Computed values

Formula, Case, Theory, Remark, ΔE_ads for the molecularly adsorbed state (negative = stable) [eV]
amorphous HfO2 with 6.7 OH/nm², "(cyclopentadienyl)tris(dimethylamido)hafnium adsorbed on a full inhibitor layer of butanoic acid (bound by nPrCOOH + OH* → C4H7O2* + H2O; 5.0 per nm²), less one molecule per cell,, 1.19 nm² cell", rev-vdW-DF2//r²SCAN+rVV10, not checked against measurements; one patch of a glass that a learned potential made, -0.81
a-Si3N4 with 4.3 NH2/nm² and 4.3 NH/nm², "MoCl5 adsorbed on a full inhibitor layer of HCOOH (bound by HCOOH + NH2* → CHO2* + NH3; 4.3 per nm²), less one molecule per cell,, 1.16 nm² cell", r²SCAN+rVV10, not checked against measurements; one patch of a glass that a learned potential made; the slab has a lower form, -1.28
dried amorphous SiO2 surface exposing strained Si sites (free OH density 1.4 nm⁻²), "HfCl4 adsorbed on a full inhibitor layer of butanethiol (bound by BuSH → C4H9S* + H*; 0.7 per nm²), 1.45 nm² cell", rev-vdW-DF2//r²SCAN+rVV10, not checked against measurements; one patch of a glass that a learned potential made; the slab has a lower form, -0.80
bare Ru(0001), "tetrakis(ethylmethylamido)hafnium adsorbed on a full inhibitor layer of aniline (bound by aniline → C6H6N* + ½ H2; 1.9 per nm²), less one molecule per cell,, 1.57 nm² cell", r²SCAN+rVV10, not checked against measurements, -3.12
amorphous Al2O3 with 7.2 OH/nm², "MoOF4 adsorbed, 1.11 nm² cell", optB88-vdW//r²SCAN+rVV10, not checked against measurements; one patch of a glass that a learned potential made; the reference surface relaxed to a lower form; the slab has a lower form, -1.94
bare (110) face of tungsten, "Mo(C6H6)2 adsorbed on a full inhibitor layer of acetylacetone (enol) (bound by Hacac → C5H7O2* + ½ H2; 2.7 per nm²), 1.48 nm² cell", r²SCAN+rVV10, not checked against measurements; a structure isn't fully relaxed, -0.66
bare (110) face of molybdenum, "bis(acetylacetonato)dioxomolybdenum adsorbed on a full inhibitor layer of butanethiol (bound by BuSH → C4H9S* + ½ H2; 5.9 per nm²), less one molecule per cell,, 1.54 nm² cell", rev-vdW-DF2//r²SCAN+rVV10, not checked against measurements, -0.67
bare Cu(111), "dicarbonyl(cyclopentadienyl)(ethyl)ruthenium adsorbed, 0.88 nm² cell", optB88-vdW//r²SCAN+rVV10, not checked against measurements, -0.81
"hydroxylated monoclinic ZrO2(-111), with 4.5 bridging OH per nm²", "H2O adsorbed on a full inhibitor layer of bis(dimethylamino)dimethylsilane (bound by SiMe2(NMe2)2 + H* → SiC4H12N* + C2H7N; 2.3 per nm²), 1.33 nm² cell", ωB97M-V//r²SCAN+rVV10, r2SCAN+rVV10 missed its lab check on layers' densities and losses, -1.06
"Cu2O(100) surface bearing 5.6 bridging OH groups per nm², representing the native oxide of copper", "isopropoxodimethylaluminium adsorbed, 1.43 nm² cell", HSE06-D3(BJ)//r²SCAN+rVV10, not checked against measurements; includes a rearrangement of the surface, -1.86
clean C54-TiSi2(001), "HfCl4 adsorbed on a full inhibitor layer of trimethoxy(propyl)silane (bound by Si(nPr)(OMe)3 → SiC5H13O2* + CH3O*; 1.3 per nm²), 1.57 nm² cell", rev-vdW-DF2//r²SCAN+rVV10, not checked against measurements; the slab has a lower form, -1.21
Si(110) covered by a monolayer of hydrogen (one atom bound to each uppermost Si), "SiCl4 adsorbed, 1.25 nm² cell", HSE06-D3(BJ)//r²SCAN+rVV10, not checked against measurements, -0.42